Simulation summary

Ba2Pd6BiAs (No. 166) by r2SCAN -> volume 24 A^3/atom
AgAuCl2 (No. 12) by r²SCAN+rVV10 shifted to the HSE06 gap -> refractive index for 589 nm light polarised at an angle of 43° to the a-axis 2.10, index of refraction for b-polarized light (589 nm) 2.20, refractive index at 589 nm at 37° to the c axis 2.33
LaBiO3 (No. 14) by r2SCAN -> E_above_hull 130 meV per atom, crystal binding energy relative to isolated atoms 5.35 eV atom⁻¹, calculated density 7.69 g/cm3, spin-orbit-corrected formation energy per atom -2.320 eV atom⁻¹
Sc2OsRh (No. 225) by r2SCAN -> spectral reflectance R(λ) at 450 nm 39 %, spectral reflectance R(λ) at 550 nm 34 %, spectral reflectance R(λ) at 633 nm 56 %, spectral reflectance R(λ) at 650 nm 59 %
FeBrO2 (No. 13) by r²SCAN+U -> electric field gradient Vzz at Fe 6.36 ×10²¹ V/m², EFG asymmetry (Fe) 0.01, electric field gradient Vzz at Br 135 ×10²¹ V/m², EFG asymmetry (Br) 0.07, Br quadrupolar coupling magnitude 1005 MHz, highest NQR transition frequency for Br 503 MHz
Sc5CS4 (No. 87) by r2SCAN -> electric field gradient Vzz at C 1.61 ×10²¹ V/m², EFG asymmetry (C) 0.00, electric field gradient Vzz at S 1.24 ×10²¹ V/m², EFG asymmetry (S) 0.35, S quadrupolar coupling magnitude 2.08 MHz, highest NQR transition frequency for S 1.06 MHz
Sr3NiRu2O9 (No. 164) by r²SCAN+U -> ⟨V_Bader⟩(Sr) 15.7 Å3, ⟨V_Bader⟩(Ni) 8.0 Å3, ⟨V_Bader⟩(Ru) 9.4 Å3, ⟨V_Bader⟩(O) 12.0 Å3
Ca2MgN (R-3m) by r2SCAN -> Ca 3d contribution to N(EF) in states per eV per Ca atom 0.18, N 2p contribution to N(EF) in states per eV per N atom 0.090
LiMgHf2Rh4 (No. 166) by r2SCAN -> average Li Bader charge 0.85 e, average Mg Bader charge 1.58 e, average Hf Bader charge 1.65 e, average Rh Bader charge -1.43 e
RbKTiO3 (No. 11) by r2SCAN -> average Rb Bader charge 0.84 e, average K Bader charge 0.84 e, average Ti Bader charge 2.21 e, average O Bader charge -1.30 e
Li4AgGaAl2 (No. 115) by r2SCAN -> shortest Li–Ga bond length 2.69 Å, dNN(Li–Li) 2.69 Å, shortest Ag–Al bond length 2.70 Å, shortest Li–Al bond length 2.70 Å
Ba3Lu2O5Se (P4/mmm) by r²SCAN shifted to the HSE06 gap -> zero-frequency electronic refractive index 2.08, high-frequency relative permittivity 4.34, n(589 nm) 2.14, Δn(λ → ∞) 0.043, birefringence at 589 nm 0.052, νd 24
Zn3Ta14S24 (No. 1) by r2SCAN -> Zn 3d contribution to N(EF) in states per eV per Zn atom 0.001, Ta 5d contribution to N(EF) in states per eV per Ta atom 0.10, S 3p contribution to N(EF) in states per eV per S atom 0.011
RaYCuFeO5 (No. 99) by r2SCAN -> Néel transition temperature 404 K, T_MFA 767 K, θCW -784 K, magnon bandwidth 461 meV, maximum magnon velocity v_max 43 km/s, velocity of the slowest spin waves 15 km/s
La2IrTe (R3m) by r²SCAN+rVV10 -> shortest La–Ir bond length 2.92 Å, shortest La–Te bond length 3.33 Å
MgHPO3·6H2O (No. 146) by r²SCAN+rVV10 -> electric field gradient Vzz at Mg 0.00 ×10²¹ V/m², electric field gradient Vzz at P -2.06 ×10²¹ V/m², EFG asymmetry (P) 0.00
Sc3NbPt12 (No. 123) by r2SCAN -> L* (CIELAB colour) 82, redness (a*) -1, CIE b* 0.00, chroma in the CIE L*a*b* colour space 1
Ca2CuRuO6 (No. 14) by r²SCAN shifted to the HSE06 gap -> index of refraction for b-polarized light (589 nm) 2.53, refractive index at 589 nm at 16° to the c axis 2.71, refractive index for 589 nm light polarised at an angle of 19° to the a-axis 2.89
CdMoTeO6 (P-421m) by r²SCAN+rVV10 -> shear modulus 26.4 GPa, elastic modulus (E) 70.2 GPa, Poisson's coefficient ν 0.33, calculated density 5.76 g/cm3, bulk modulus 64.3 GPa, universal anisotropy factor AU 1.2; vs lab value: density 5.59 g/cm³ (tetragonal, directly measured density)
Ba8Au3N (No. 21) by r2SCAN -> Drude plasma energy ħΩ_p 1.18 eV, square root of the mean-square Fermi velocity 1.98 ×10⁵ m/s, ρ0λ product 77.1 ×10⁻¹⁶ Ω m², minimum plasma energy ħω_p 0.96 eV, maximum plasma frequency 1.32 eV, resistivity–mean free path product along the best axis 64.7 ×10⁻¹⁶ Ω m²
Y5Si3 (I4/mcm) by r2SCAN -> magnetization 0.17 T, P(EF) 47 %
K2OsO4 (C2/m) by r2SCAN -> average K Bader charge 0.87 e, average Os Bader charge 2.29 e, average O Bader charge -1.01 e
tetragonal Mn2NiGa by r2SCAN -> volume 13 A^3/atom
Hg3ZrSe2Cl6 (No. 164) by r²SCAN+rVV10 -> number of electrons in occupied 5d states per Hg atom 9.9, occupied Hg 5d band center relative to the valence band maximum -5.33 eV, number of electrons in occupied 4d states per Zr atom 2.4, number of electrons in occupied 4p states per Se atom 4.6, occupied Se 4p band center relative to the valence band maximum -1.59 eV, number of electrons in occupied 3p states per Cl atom 5.5
C6H18B3Cl6N3Si3 (No. 161) by r²SCAN+rVV10 -> number of electrons in occupied 2p states per B atom 1.6, occupied B 2p band center relative to the valence band maximum -3.53 eV, number of electrons in occupied 2p states per C atom 3.6, occupied C 2p band center relative to the valence band maximum -3.09 eV, number of electrons in occupied 3p states per Cl atom 5.4, occupied Cl 3p band center relative to the valence band maximum -2.09 eV
LaTcRhSi2 (No. 119) by r2SCAN -> number of electrons in occupied 4d states per Rh atom 8.4, mean energy of the filled rhodium 4d states measured from the Fermi level -3.09 eV, number of electrons in occupied 3p states per Si atom 2.7, mean energy of the filled silicon 3p states measured from the Fermi level -3.36 eV
CrMn2CuN (P-4m2) by r2SCAN -> volume 12 A^3/atom
Y2TaIr3 (No. 194) by r2SCAN -> shear modulus 72.3 GPa, elastic modulus (E) 192 GPa, Poisson's coefficient ν 0.33, calculated density 13.8 g/cm3, bulk modulus 189 GPa, universal anisotropy factor AU 1.0
PtTi6N4 (No. 63) by r2SCAN -> interband imaginary permittivity ε″ at 3 eV 10, interband imaginary permittivity ε″ at 5 eV 8.8
Cs3Y2ZrTe6 (C2/m) by r²SCAN+rVV10 -> shortest Zr–Te bond length 2.99 Å, shortest Y–Te bond length 3.08 Å, shortest Cs–Te bond length 3.74 Å
CaAu5In2 (No. 71) by r2SCAN -> interband imaginary permittivity ε″ at 0.5 eV 111, interband imaginary permittivity ε″ at 0.75 eV 72, interband imaginary permittivity ε″ at 1 eV 44, interband imaginary permittivity ε″ at 1.25 eV 28, interband imaginary permittivity ε″ at 1.5 eV 23, interband imaginary permittivity ε″ at 2 eV 14
Ti8PdZn3 (No. 123) by r2SCAN -> shortest Ti–Pd bond length 2.74 Å, shortest Ti–Zn bond length 2.74 Å